{"compound": "Ba2LuO6Ru", "space_group": "Fm-3m", "method": "DFT (r2SCAN)", "spin polarisation of a current along its best direction [%]": 0.0, "largest altermagnetic splitting [eV]": 0.00, "mean altermagnetic splitting [eV]": 0.000}
{"compound": "Ca5MnO6", "space_group": "C2/m", "method": "r2SCAN+U", "spin polarisation of a current along its best direction [%]": 0.0, "largest altermagnetic splitting [eV]": 0.00, "mean altermagnetic splitting [eV]": 0.000}
{"compound": "MnGeO4", "space_group": "I41md", "method": "r2SCAN+U+rVV10", "spin polarisation of a current along its best direction [%]": 0.0, "largest altermagnetic splitting [eV]": 0.00, "mean altermagnetic splitting [eV]": 0.000, "lead of the best altermagnetic order over the best other [meV per magnetic atom]": -2.5}
{"compound": "BeF5Fe", "space_group": "C2/c", "method": "r2SCAN+U", "spin polarisation of a current along its best direction [%]": 0.0, "largest altermagnetic splitting [eV]": 0.00, "mean altermagnetic splitting [eV]": 0.000, "lead of the best altermagnetic order over the best other [meV per magnetic atom]": -0.5}
{"compound": "Cl2OV", "space_group": "Ama2", "method": "r2SCAN+U", "spin polarisation of a current along its best direction [%]": 0.0, "largest altermagnetic splitting [eV]": 0.00, "mean altermagnetic splitting [eV]": 0.000, "lead of the best altermagnetic order over the best other [meV per magnetic atom]": -0.1}
{"compound": "Cl5KRe", "space_group": "C2/c", "method": "DFT (r2SCAN)", "spin polarisation of a current along its best direction [%]": 0.0, "largest altermagnetic splitting [eV]": 0.00, "mean altermagnetic splitting [eV]": 0.000, "lead of the best altermagnetic order over the best other [meV per magnetic atom]": -2.1}
{"compound": "BaNiF4", "space_group": "Cmc21", "method": "r2SCAN+U", "spin polarisation of a current along its best direction [%]": 0.0, "largest altermagnetic splitting [eV]": 0.00, "mean altermagnetic splitting [eV]": 0.000, "lead of the best altermagnetic order over the best other [meV per magnetic atom]": -18.6}
{"compound": "FeO5PV", "space_group": "C2/c", "method": "r2SCAN+U", "spin polarisation of a current along its best direction [%]": 0.0, "largest altermagnetic splitting [eV]": 0.00, "mean altermagnetic splitting [eV]": 0.000, "lead of the best altermagnetic order over the best other [meV per magnetic atom]": -12.0}
{"compound": "F3Fe2Sb", "space_group": "C2", "method": "r2SCAN+U", "spin polarisation of a current along its best direction [%]": 0.0, "largest altermagnetic splitting [eV]": 0.00, "mean altermagnetic splitting [eV]": 0.000, "lead of the best altermagnetic order over the best other [meV per magnetic atom]": -37.0}
{"compound": "FeY", "space_group": "I41/amd", "method": "DFT (r2SCAN)", "spin polarisation of a current along its best direction [%]": 2, "largest altermagnetic splitting [eV]": 0.60, "mean altermagnetic splitting [eV]": 0.072, "lead of the best altermagnetic order over the best other [meV per magnetic atom]": 46.6}
{"compound": "NaSrCrH6", "space_group": "F-43m", "method": "DFT (r2SCAN)", "spin polarisation of a current along its best direction [%]": 0.0, "largest altermagnetic splitting [eV]": 0.00, "mean altermagnetic splitting [eV]": 0.000}
{"compound": "CoO", "space_group": "C2221", "method": "r2SCAN+U", "spin polarisation of a current along its best direction [%]": 0.0, "largest altermagnetic splitting [eV]": 0.00, "mean altermagnetic splitting [eV]": 0.000}
{"compound": "CoHMn2O6", "space_group": "Pmn21", "method": "r2SCAN+U", "spin polarisation of a current along its best direction [%]": 0.0, "largest altermagnetic splitting [eV]": 0.00, "mean altermagnetic splitting [eV]": 0.000, "lead of the best altermagnetic order over the best other [meV per magnetic atom]": -15.3}
{"compound": "F5Mn2Tl", "space_group": "Cmmm", "method": "r2SCAN+U", "spin polarisation of a current along its best direction [%]": 0.0, "largest altermagnetic splitting [eV]": 0.00, "mean altermagnetic splitting [eV]": 0.000}
{"compound": "Cu2FeGeS4", "space_group": "I-42m", "method": "DFT (r2SCAN)", "spin polarisation of a current along its best direction [%]": 0.0, "largest altermagnetic splitting [eV]": 0.00, "mean altermagnetic splitting [eV]": 0.000}
{"compound": "orthorhombic LaMnO3", "method": "r2SCAN+U", "spin polarisation of a current along its best direction [%]": 0.0, "largest altermagnetic splitting [eV]": 0.00, "mean altermagnetic splitting [eV]": 0.000, "lead of the best altermagnetic order over the best other [meV per magnetic atom]": -92.8}
{"compound": "MnAs2", "space_group": "I212121", "method": "DFT (r2SCAN)", "spin polarisation of a current along its best direction [%]": 0.0, "largest altermagnetic splitting [eV]": 0.00, "mean altermagnetic splitting [eV]": 0.000, "lead of the best altermagnetic order over the best other [meV per magnetic atom]": -7.8}
{"compound": "rutile O2Ru", "method": "r2SCAN+rVV10", "spin polarisation of a current along its best direction [%]": 3, "largest altermagnetic splitting [eV]": 0.68, "mean altermagnetic splitting [eV]": 0.139, "lead of the best altermagnetic order over the best other [meV per magnetic atom]": 22.8}
{"compound": "Sc7Cl12", "space_group": "R3", "method": "DFT (r2SCAN)", "spin polarisation of a current along its best direction [%]": 0.0, "largest altermagnetic splitting [eV]": 0.00, "mean altermagnetic splitting [eV]": 0.000}
{"compound": "F7FeTi", "space_group": "Imma", "method": "r2SCAN+U", "spin polarisation of a current along its best direction [%]": 0.0, "largest altermagnetic splitting [eV]": 0.00, "mean altermagnetic splitting [eV]": 0.000, "lead of the best altermagnetic order over the best other [meV per magnetic atom]": -1.1}
{"compound": "AgF4Ru", "space_group": "P21/c", "method": "r2SCAN+rVV10", "spin polarisation of a current along its best direction [%]": 0.0, "largest altermagnetic splitting [eV]": 0.00, "mean altermagnetic splitting [eV]": 0.000, "lead of the best altermagnetic order over the best other [meV per magnetic atom]": -9.6}
{"compound": "Cl4OReTl", "space_group": "C2/m", "method": "r2SCAN+rVV10", "spin polarisation of a current along its best direction [%]": 0.0, "largest altermagnetic splitting [eV]": 0.00, "mean altermagnetic splitting [eV]": 0.000}
{"compound": "F11NaNiZr2", "space_group": "C2/m", "method": "r2SCAN+U", "spin polarisation of a current along its best direction [%]": 0.0, "largest altermagnetic splitting [eV]": 0.00, "mean altermagnetic splitting [eV]": 0.000}
{"compound": "CoCrO5P", "space_group": "C2/m", "method": "r2SCAN+U", "spin polarisation of a current along its best direction [%]": 0.0, "largest altermagnetic splitting [eV]": 0.00, "mean altermagnetic splitting [eV]": 0.000, "lead of the best altermagnetic order over the best other [meV per magnetic atom]": -17.0}
{"compound": "CeCoGa", "space_group": "Pnma", "method": "DFT (r2SCAN)", "spin polarisation of a current along its best direction [%]": 0.0, "largest altermagnetic splitting [eV]": 0.00, "mean altermagnetic splitting [eV]": 0.000}
{"compound": "Cu3K2O4", "space_group": "C2/m", "method": "DFT (r2SCAN)", "spin polarisation of a current along its best direction [%]": 0.0, "largest altermagnetic splitting [eV]": 0.00, "mean altermagnetic splitting [eV]": 0.000}
{"compound": "FeLiO4Si", "space_group": "Pc", "method": "r2SCAN+U", "spin polarisation of a current along its best direction [%]": 0.0, "largest altermagnetic splitting [eV]": 0.00, "mean altermagnetic splitting [eV]": 0.000, "lead of the best altermagnetic order over the best other [meV per magnetic atom]": -0.8}
{"compound": "Cl6Na3Ti", "space_group": "P21/c", "method": "r2SCAN+U+rVV10", "spin polarisation of a current along its best direction [%]": 0.0, "largest altermagnetic splitting [eV]": 0.00, "mean altermagnetic splitting [eV]": 0.000, "lead of the best altermagnetic order over the best other [meV per magnetic atom]": -0.5}
{"compound": "AgPtO3", "space_group": "Cc", "method": "DFT (r2SCAN)", "spin polarisation of a current along its best direction [%]": 0.0, "largest altermagnetic splitting [eV]": 0.00, "mean altermagnetic splitting [eV]": 0.000, "lead of the best altermagnetic order over the best other [meV per magnetic atom]": -32.4}
{"compound": "CoNbO4", "space_group": "P-421m", "method": "r2SCAN+U", "spin polarisation of a current along its best direction [%]": 0.0, "largest altermagnetic splitting [eV]": 0.00, "mean altermagnetic splitting [eV]": 0.000}
{"compound": "FeO4Ta", "space_group": "C2/m", "method": "r2SCAN+U", "spin polarisation of a current along its best direction [%]": 0.0, "largest altermagnetic splitting [eV]": 0.00, "mean altermagnetic splitting [eV]": 0.000}
{"compound": "FeTe", "space_group": "Amm2", "method": "DFT (r2SCAN)", "spin polarisation of a current along its best direction [%]": 0.0, "largest altermagnetic splitting [eV]": 0.00, "mean altermagnetic splitting [eV]": 0.000, "lead of the best altermagnetic order over the best other [meV per magnetic atom]": -270.8}